Computed values

| formula | space group | method | modulus of elasticity in shear [GPa] | Young's modulus [GPa] |
|---|---|---|---|---|
| Au₇CdAl₂ | P2₁ | DFT (r2SCAN) | 26 | 72 |